At the DFT (r2SCAN) level, NiZr4S8 (nickel zirconium sulfide) (P3m1) shows a volume of 20.8 Å³ per atom.
According to r²SCAN+U, Li3MnCl6 (lithium manganese chloride) (C2/m) has a volume of 20.3 Å³ per atom.
At the vdW-DF-cx level, MgAl2H8 (magnesium aluminum hydride) (P1) shows a volume of 10.0 Å³ per atom.
According to DFT (r2SCAN), KCu3Se2 (C2/m) has a volume of 19.6 Å³ per atom.
According to DFT (r2SCAN), TiCu2 (Cmcm) has a volume of 13.1 Å³ per atom.
According to DFT (r2SCAN), the Re-Ni-Os compound ReNi2Os (Pmmn) has a volume of 12.4 Å³ per atom.
According to DFT-PBE, BaCaDy2Se4S (Cmcm) has a volume of 28.2 Å³ per atom.
According to r²SCAN+rVV10, BiBeCl5 (bismuth beryllium chloride) (Cmcm) has a volume of 27.0 Å³ per atom.